crystal, system, functional, remark, result
Ba-substituted polar orthorhombic ZrO2 with Ba on 3.12% of cation sites and 1.56% of the O sites vacant to compensate it, "(111) film, in-plane biaxial strain +3%, a single quasi-random Zr31BaO63 configuration, best (lowest) unconstrained path found for reversing P in 32 f.u.", HSE06 on r²SCAN+rVV10 geometries, -, computed band gap (at the transition state) 5.31 eV
Mg-substituted polar orthorhombic ZrO2 with Mg on 3.12% of cation sites and 1.56% of the O sites vacant to compensate it, "Zr31MgO63 SQS (one configuration), (001) film strained biaxially by -3%, collective polarization reversal, anions crossing the cation planes, Pbcm-mediated", HSE06 on r²SCAN+rVV10 geometries, -, computed band gap (at the transition state) 5.20 eV
Hf0.5Zr0.5O2 in the tetragonal P42/nmc phase with 6.25% tin substitution on the cation sublattice, "fully relaxed, single Hf15Zr15Sn2O64 SQS", HSE06 on r²SCAN+rVV10 geometries, not checked against measurements, computed band gap (counting any defect levels) 5.72 eV
rutile-type cobalt fluoride, -, rev-vdW-DF2, open d shells are described poorly without a U; on a k-mesh that can miss the band edges, computed band gap 0.42 eV
bilayer of GaSe-type Ga2SSe (Se-Ga-Ga-S from the bottom) on H-MoTe2 in AbA BccB stacking, "stacking order: bottom → top, anions: uppercase, in-plane lattices: strained to match", rev-vdW-DF2, not checked against measurements, computed band gap 0.98 eV
polar orthorhombic HfO2 (space group 29) with a cation-site C fraction of 6.25%, "fully relaxed, single Hf30C2O64 SQS", r2SCAN, not checked against measurements, computed band gap (counting any defect levels) 4.49 eV
ZrO2 in the tetragonal P42/nmc structure with Ta replacing 6.25% of the cations and N replacing 3.12% of the anions, "fully relaxed, single Zr30Ta2O62N2 SQS", PBEsol, not checked against measurements, computed band gap (counting any defect levels) 3.59 eV
"Ca-doped m-ZrO2 (P21/c), 3.12 cat% Ca, with 1.56% compensating O vacancies", "film constrained in plane to the (111) net of the polar phase, biaxially strained by +2%, own lowest-energy orientation, alloy modeled by one Zr31CaO63 SQS", r2SCAN, not checked against measurements, computed band gap (counting any defect levels) 4.08 eV
"wurtzite GaN, 180° domain wall, (21-30) wall plane", "array of kinks spaced 2.5 cells apart on an IDB*, wall moves as the kinks move, -2% equibiaxial strain in the (0001) plane", HSE06 on r²SCAN+rVV10 geometries, not checked against measurements; small changes of the gap are unreliable, "computed band gap (of a single domain, on the supercell's k-mesh) 3.31 eV; computed band gap (with the walls, on the supercell's k-mesh) 3.39 eV; valence band edge relative to a single domain's -0.02 eV; conduction band edge relative to a single domain's 0.05 eV"
La-substituted polar orthorhombic Hf0.5Zr0.5O2 with La on 6.25% of cation sites and 1.56% of the O sites vacant to compensate it, "(001) epitaxial film, +1% biaxial strain, alloy modeled by one Hf15Zr15La2O63 SQS", HSE06 on r²SCAN+rVV10 geometries, not checked against measurements, computed band gap (counting any defect levels) 4.96 eV
monoclinic (P21/c) Hf0.5Zr0.5O2 where V occupies 12.5% of the cation sites and N occupies 6.25% of the anion sites, "fully relaxed, single Hf14Zr14V4O60N4 SQS", HSE06, not checked against measurements, computed band gap (counting any defect levels) 3.77 eV
tetragonal (P42/nmc) ZrO2 with Sr on 6.25% of the cation sites and compensating vacancies on 3.12% of the O sites, "stress-free, one quasi-random Zr30Sr2O62 cell", HSE06 on r²SCAN+rVV10 geometries, not checked against measurements, computed band gap (counting any defect levels) 5.68 eV